1. Ba2ZnTeO6 (space group Fm-3m), (110) slab, outermost layer 2 O, subsurface Ba2ZnTeO2, from the bulk band edges: DFT-r2SCAN ionisation energy 6.57 eV
2. Mg2Cd3Se5 (space group I-4m2), (100) slab, outermost layer Mg2Cd3Se5, subsurface Mg2Cd3Se5, from the bulk band edges: DFT-HSE06 ionisation energy 6.51 eV
3. Sr5(PO4)3F (space group P6_3/m), (10-10) slab, outermost layer SrO2, subsurface Sr2O, from the bulk band edges: DFT-HSE06 ionisation energy 6.91 eV
4. RbY(SeO3)Cl2 (space group P-1), (011) surface, ending in Cl over O, from the bulk band edges: DFT-HSE06 ionisation energy 8.26 eV
5. LaNiBi (space group F-43m), (110) slab, outermost layer LaNiBi, subsurface LaNiBi, from the bulk band edges: DFT-HSE06 ionisation energy 3.52 eV
6. Sr3CuRhO6 (space group C2/c), (001) slab, outermost layer Sr, subsurface O, from the bulk band edges: DFT-r2SCAN ionisation energy 2.94 eV
7. CsNaMoO4·2H2O (space group P2_12_12_1), (001) slab, outermost layer Na, subsurface O, from the bulk band edges: DFT-r2SCAN ionisation energy 6.54 eV
8. SnIrS (space group P21/c), (010) surface, ending in Sn over S, from the bulk band edges: DFT-r2SCAN ionisation energy 4.90 eV